DFT results

- monoclinic Ag3 Co2 Cu2 (C2/m): LDA (remark: doubtful: it includes the strain energy of another functional's geometry) E_f 0.33 eV per atom